Simulation summary

| formula | space group | case | theory | remark | surface energy σ [J/m²] |
|---|---|---|---|---|---|
| (10-11)-oriented Ba2Pd6Si surface | R-3m, rhombohedral | - | DFT (r2SCAN) | - | 0.82 |
| (001)-oriented Ni4TlPb4Bi8 surface | Pm, monoclinic | non-spin-polarized | DFT (r2SCAN) | - | 0.12 |
| Ga3P6N13 | R3m | (11-23) surface | DFT (r2SCAN) | may be polar | 2.03 |
| (112)-oriented ScZr2Ru4Bi surface | I4/mmm, tetragonal | - | r2SCAN+rVV10 | - | 2.36 |